First-principles data

Formula; Symmetry; Functional; Result
Pb4GdSb3O13; R3m; r²SCAN; hole mass (in the ab plane) 2.3 m_e
Cl5Cu2K2; Ima2; r2SCAN+U+rVV10; volume 24.5 Å³ per atom